Computed values

| formula | space group | method | magnetic moment per atom [μB per atom] |
|---|---|---|---|
| CuSc₂O₄ | I4/mmm | r2SCAN+rVV10 | 0.00 |